Calculated properties

At the r2SCAN+rVV10 level, monoclinic ClRhTe in C2/m shows a hole mass (at 12° from a) of 0.68 m_e, a hole mass (along b) of 2.9 m_e and a hole mass (at 12° from the normal to the ab plane) of 4.0 m_e. According to r2SCAN, YBO3 in Pnma has a hole mass (along b) of 0.88 m_e, a hole mass (along a) of 3.8 m_e and a hole mass (along c) of 4.2 m_e.